- Li$_2$CoSn$_3$O$_8$ [R-3m, No. 166]: r²SCAN (remark: the magnetic order is undecided) largest local moment 2.59 Bohr magnetons, saturation magnetization 0.21 T, lowest energy among non-FM spin configurations, referenced to FM -3 meV per magnetic atom
- MgCd$_2$O$_3$ [P-3m1, No. 164]: the study of doping limits (r2SCAN, against HSE06's band edges) lowest Fermi level attainable by p-type doping, referenced to the VBM 0.76 eV, n-type doping limit below the CBM -1.13 eV
- ZrGe$_2$O$_6$ [Pbcn, No. 60]: r2SCAN+rVV10 E$_f$ -2.52 eV per atom
- arsenic(II) sulfide [C2/c, No. 15], (20-1) face: r²SCAN specific surface energy 0.06 J m-2
- Si$_2$BAs [R3m, No. 160]: r²SCAN modulus of elasticity in shear 86 GPa, modulus of elasticity 203 GPa
- Nb$_3$VO$_8$ [Cm, No. 8]: r2SCAN+U largest local moment 1.92 Bohr magnetons, saturation magnetization 0.22 T, absolute DOS spin polarization at E$_F$ 48 %, lowest energy among non-FM spin configurations, referenced to FM 7 meV per magnetic atom
- Ba$_4$HfO$_6$ [R-3c, No. 167]: r²SCAN E$_f$ -3.12 eV per atom
- Ba$_2$CaO$_3$ [P-3m1, No. 164], aluminum interstitial: r²SCAN (remark: may include the filling of a band) Al binding energy (one added atom) -0.84 eV, single-Al insertion potential -0.28 V
- Cu$_4$Si [I4/m, No. 87]: PBEsol E$_f$ -0.09 eV per atom
- Zr$_5$TaN$_6$ [C2/m, No. 12]: r²SCAN net magnetization 0.00 μB/atom
- La$_3$YO [Pm-3m, No. 221]: r2SCAN+rVV10 γ (most stable face and termination) 1.06 J m-2, Φ (lowest-energy face, lowest-energy termination) 3.30 eV
- MgGeTeO$_6$ [P312, No. 149]: HSE06 theoretical min. direct gap 4.81 eV